DFT results

Q: What does r2SCAN+rVV10 give for CoLa₄Sb₂ [I4/mmm, No. 139]?
A: The volume per atom is 30.7 A^3/atom.

Task: estimate the r2SCAN result for Hf₂NpLi₃S₆ [C2/m, No. 12].
Answer: size of the spin moment per neptunium atom with spin-orbit interaction included 3.34 μ_B